DFT results

formula & space group & method & optical absorption per unit volume of a small spherical particle in water between 400 and 700 nm [μm²/μm³] & optical absorption per unit volume of a small spherical particle in water between 700 and 1350 nm [μm²/μm³] \\
\hline
tetragonal AgZn$_{8}$Ga$_{5}$ & I$\bar{4}$ & r2SCAN & 6.9 & 1.9 \\
monoclinic Sn$_{3}$P$_{4}$ & C2/m & r2SCAN & 11 & 5.3 \\
orthorhombic CaIrInGa & Cmc2$_{1}$ & r2SCAN & 21 & 5.5 \\
LaAgAl2Si & I4mm & r2SCAN & 13 & 4.9 \\